First-principles data

Task: estimate the GFN1-xTB (tight binding) result for GeC [P3m1].
Answer: electron effective mass m* 0.35 m0

Task: estimate the SCAN+rVV10 result for Pb5CdSeTe5 [P3m1] (-2.4% biaxial strain in the (0001) plane).
Answer: electron effective mass m* 0.19 m0